Relaxed structures from a DFT study of HNMe2 adsorbed on bare Re(0001)

They can include metastable forms and reference structures, such as a clean host or a free molecule. Learned potentials proposed many of the starting structures, and made any amorphous part.

A slab (C2H7NRe64), relaxed in r2SCAN+rVV10 with the first 32 atoms held:
74
Lattice="11.0061 0 0 -5.503 9.5315 0 0 0 28" pbc="T T F"
Re 0 1.589 5
Re 2.752 1.589 5
Re 5.503 1.589 5
Re 8.255 1.589 5
Re -1.376 3.971 5
Re 1.376 3.971 5
Re 4.127 3.971 5
Re 6.879 3.971 5
Re -2.752 6.354 5
Re 0 6.354 5
Re 2.752 6.354 5
Re 5.503 6.354 5
Re -4.127 8.737 5
Re -1.376 8.737 5
Re 1.376 8.737 5
Re 4.127 8.737 5
Re 1.376 0.794 7.226
Re 4.127 0.794 7.226
Re 6.879 0.794 7.226
Re 9.63 0.794 7.226
Re 0 3.177 7.226
Re 2.752 3.177 7.226
Re 5.503 3.177 7.226
Re 8.255 3.177 7.226
Re -1.376 5.56 7.226
Re 1.376 5.56 7.226
Re 4.127 5.56 7.226
Re 6.879 5.56 7.226
Re -2.752 7.943 7.226
Re 0 7.943 7.226
Re 2.752 7.943 7.226
Re 5.503 7.943 7.226
Re -0.005 1.59 9.516
Re 2.746 1.593 9.518
Re 5.503 1.594 9.52
Re 8.254 1.591 9.518
Re -1.379 3.973 9.513
Re 1.375 3.971 9.518
Re 4.125 3.97 9.528
Re 6.875 3.971 9.52
Re -2.755 6.358 9.518
Re -0.002 6.357 9.517
Re 2.75 6.359 9.514
Re 5.501 6.359 9.514
Re -4.13 8.739 9.518
Re -1.379 8.739 9.516
Re 1.373 8.739 9.517
Re 4.125 8.739 9.52
Re 1.375 0.785 11.6
Re 4.129 0.779 11.593
Re 6.883 0.786 11.6
Re 9.633 0.794 11.606
Re -0.007 3.177 11.601
Re 2.745 3.179 11.625
Re 5.507 3.178 11.627
Re 8.262 3.176 11.602
Re -1.376 5.559 11.609
Re 1.369 5.567 11.599
Re 4.129 5.573 11.595
Re 6.887 5.566 11.601
Re -2.751 7.944 11.615
Re 0 7.943 11.613
Re 2.753 7.942 11.609
Re 5.504 7.943 11.612
H 2.894 3.294 13.765
H 5.377 3.27 13.768
H 4.114 1.188 14.537
C 2.929 2.825 14.805
C 5.328 2.803 14.809
H 2.041 2.205 14.91
H 6.204 2.167 14.915
N 4.122 2.078 15.029
H 2.875 3.685 15.477
H 5.396 3.661 15.482

A slab (C2H7NRe64), relaxed in rev-vdW-DF2 with the first 32 atoms held:
74
Lattice="11.06 0 0 -5.53 9.5782 0 0 0 28.1372" pbc="T T F"
Re 0 1.597 5.024
Re 2.765 1.597 5.024
Re 5.53 1.597 5.024
Re 8.295 1.597 5.024
Re -1.383 3.99 5.024
Re 1.383 3.99 5.024
Re 4.147 3.99 5.024
Re 6.913 3.99 5.024
Re -2.766 6.385 5.024
Re 0 6.385 5.024
Re 2.766 6.385 5.024
Re 5.53 6.385 5.024
Re -4.147 8.78 5.024
Re -1.383 8.78 5.024
Re 1.383 8.78 5.024
Re 4.147 8.78 5.024
Re 1.383 0.798 7.261
Re 4.147 0.798 7.261
Re 6.913 0.798 7.261
Re 9.677 0.798 7.261
Re 0 3.193 7.261
Re 2.765 3.193 7.261
Re 5.53 3.193 7.261
Re 8.295 3.193 7.261
Re -1.383 5.587 7.261
Re 1.383 5.587 7.261
Re 4.147 5.587 7.261
Re 6.913 5.587 7.261
Re -2.766 7.982 7.261
Re 0 7.982 7.261
Re 2.765 7.982 7.261
Re 5.53 7.982 7.261
Re 0.01 1.59 9.568
Re 2.751 1.589 9.574
Re 5.532 1.596 9.556
Re 8.291 1.596 9.554
Re -1.384 3.994 9.554
Re 1.382 3.994 9.555
Re 4.148 3.994 9.557
Re 6.911 3.992 9.563
Re -2.764 6.384 9.556
Re -0.001 6.386 9.562
Re 2.764 6.386 9.563
Re 5.527 6.383 9.557
Re -4.148 8.796 9.574
Re -1.382 8.779 9.559
Re 1.381 8.78 9.562
Re 4.145 8.778 9.555
Re 4.169 0.796 11.65
Re 9.662 0.799 11.645
Re -0.009 3.205 11.645
Re 2.782 3.201 11.646
Re -2.752 7.964 11.65
Re 5.531 7.963 11.646
Re 6.915 0.796 11.667
Re 5.533 3.189 11.664
Re 8.296 3.192 11.662
Re -1.38 5.586 11.667
Re 1.386 5.584 11.661
Re 4.148 5.587 11.671
Re 6.917 5.586 11.663
Re 0.003 7.98 11.664
Re 2.769 7.98 11.662
Re 1.378 0.8 11.765
N 1.454 0.753 14.073
H 2.357 0.271 14.182
H 2.418 2.624 14.335
H 5.962 8.49 14.32
H 10.493 0.373 14.565
H 0.646 2.644 14.564
C 1.564 2.066 14.748
C -5.107 9.507 14.743
H 1.703 1.937 15.836
H -4.92 9.451 15.83

A slab (C2H7NRe64), relaxed in vdW-DF2 with the first 32 atoms held:
74
Lattice="11.3362 0 0 -5.6681 9.8175 0 0 0 28.84" pbc="T T F"
Re 0 1.637 5.15
Re 2.835 1.637 5.15
Re 5.668 1.637 5.15
Re 8.503 1.637 5.15
Re -1.417 4.09 5.15
Re 1.417 4.09 5.15
Re 4.251 4.09 5.15
Re 7.085 4.09 5.15
Re -2.835 6.545 5.15
Re 0 6.545 5.15
Re 2.835 6.545 5.15
Re 5.668 6.545 5.15
Re -4.251 8.999 5.15
Re -1.417 8.999 5.15
Re 1.417 8.999 5.15
Re 4.251 8.999 5.15
Re 1.417 0.818 7.443
Re 4.251 0.818 7.443
Re 7.085 0.818 7.443
Re 9.919 0.818 7.443
Re 0 3.272 7.443
Re 2.835 3.272 7.443
Re 5.668 3.272 7.443
Re 8.503 3.272 7.443
Re -1.417 5.727 7.443
Re 1.417 5.727 7.443
Re 4.251 5.727 7.443
Re 7.085 5.727 7.443
Re -2.835 8.181 7.443
Re 0 8.181 7.443
Re 2.835 8.181 7.443
Re 5.668 8.181 7.443
Re 0.013 1.629 9.818
Re 2.816 1.627 9.824
Re 5.669 1.636 9.799
Re 8.499 1.636 9.797
Re -1.419 4.093 9.797
Re 1.416 4.094 9.798
Re 4.251 4.094 9.799
Re 7.083 4.092 9.808
Re -2.833 6.544 9.799
Re -0.001 6.546 9.806
Re 2.833 6.546 9.807
Re 5.665 6.543 9.799
Re -4.252 9.019 9.824
Re -1.417 8.999 9.804
Re 1.416 9 9.806
Re 4.248 8.999 9.798
Re 4.275 0.816 11.942
Re 9.902 0.819 11.937
Re -0.01 3.287 11.937
Re 2.853 3.284 11.935
Re -2.82 8.162 11.942
Re 5.667 8.159 11.935
Re 7.087 0.817 11.958
Re 5.671 3.27 11.955
Re 8.504 3.271 11.954
Re -1.415 5.726 11.958
Re 1.42 5.724 11.953
Re 4.251 5.727 11.962
Re 7.089 5.726 11.955
Re 0.003 8.18 11.955
Re 2.838 8.18 11.954
Re 1.413 0.821 12.074
N 1.507 0.771 14.518
H 2.399 0.284 14.617
H 2.487 2.64 14.791
H 6.134 8.753 14.79
H 10.825 0.392 15.054
H 0.733 2.673 15.053
C 1.643 2.093 15.211
C -5.199 9.758 15.212
H 1.801 1.953 16.286
H -4.995 9.7 16.286
